First-principles data

## isolated slab with 8 metal-atom layers built from bulk P21/c HfO2 in the (-101) orientation, 2×1 lateral cell, bare surfaces
PBEsol on r2SCAN+rVV10 geometries results
remark: not checked against measurements
γ_surf (mean of both faces): 1.5 J/m2
energy with respect to the bulk monoclinic (P21/c) phase: 404.7 meV per cation
vacuum-level difference ΔE_vac between the two sides (absolute value): 0.00 eV

## isolated TiO2(101) slab of 4 cation layers cleaved from bulk anatase (I41/amd), biaxial strain ε = +2%, bare surfaces
r2SCAN on r2SCAN+rVV10 geometries results
remark: not checked against measurements
γ_surf (mean of both faces, relative to the equally strained crystal): 0.7 J/m2
vacuum-level difference ΔE_vac between the two sides (absolute value): 0.00 eV

## a free-standing (211) film of 5 cation layers cut from antipolar orthorhombic (Pbca) ZrO2, indexed on a 10.1 × 5.3 × 5.1 Å cell, at +1.5% biaxial strain, bare
one-shot HSE06 on r2SCAN+rVV10 orbitals and geometries results
remark: not checked against measurements
γ_surf (mean of both faces, relative to the equally strained crystal): 1.2 J/m2
excess energy over the strain-free bulk monoclinic polymorph (P21/c): 429.8 meV per cation
ΔE_bulk of the parent crystal at the same strain vs. the strain-free m-phase (P21/c): 75.3 meV per cation

## isolated slab with 3 metal-atom layers built from bulk P21/c Hf0.5Zr0.5O2 in the (111) orientation, Hf and Zr occupying alternate planes, relaxed in-plane cell vectors, as-cleaved areas used, adsorbate-free
PBEsol on r2SCAN+rVV10 geometries results
remark: not checked against measurements
γ_surf (mean of both faces): 1.2 J/m2
energy with respect to the bulk monoclinic (P21/c) phase: 623.2 meV per cation
vacuum-level difference ΔE_vac between the two sides (absolute value): 0.00 eV